5-fold site of α-AlF3(01-12), ligand transfer F* + BBr3 → Br* + BFBr2, which hands Br to a top Al atom (originally bonded to 5 F), surface unit cell of 1.92 nm²
functional: r²SCAN+rVV10
Br-Al separation at the saddle point (bond formed in the reaction): 2.38 Å
B-F separation at the saddle point (bond formed in the reaction): 1.33 Å
boron-bromine distance in the transition-state geometry, for the bond that breaks: 3.36 Å
fluorine-aluminum distance in the transition-state geometry, for the bond that breaks: 2.60 Å
lower limit of the imaginary vibrational frequency at the transition state: 41 1/cm